First-principles data

Pd8SiTe2 (C2/m) by HSE → theoretical Eg (with SOC) 0.00 eV
Na8UO6 (R-3) by HSE → theoretical Eg (with SOC) 0.00 eV
CuIn2Te4 (copper indium telluride) (No. 12) by r2SCAN+rVV10 → theoretical Eg (with SOC) 0.00 eV
intermetallic La3IrAg (No. 62) by r²SCAN → theoretical Eg (with SOC) 0.00 eV